[DFT (PBEsol)] Mg₃Be₂Se₂Te₃ (Imm2): conduction-band effective mass = 0.52 mₑ
[LAK] Pb₂Hg₂SeTe₃ (P-4m2) (remark: doubtful): conduction-band effective mass = 0.38 mₑ
[HSE06+D3] C₄H₄N₆O₅ (P2₁/c): conduction-band effective mass = 2.04 mₑ
[DFT (r2SCAN)] CaBPO₅ (P3₁21): conduction-band effective mass = 0.52 mₑ
[DFT (r2SCAN)] ZnAl₄As₄S (R3m), -2.4% (0001) biaxial strain: conduction-band effective mass = 0.33 mₑ
[DFT (r2SCAN)] Ba₂AlGeP (P2₁/m): conduction-band effective mass = 0.46 mₑ
[DFT (r2SCAN)] BaCaAsBr (R-3m): conduction-band effective mass = 0.69 mₑ
[r²SCAN+D3(BJ)-ATM] C14H4S12 (P-1), +2.4% biaxial strain in the (010) plane, other dimensions held: conduction-band effective mass = 2.70 mₑ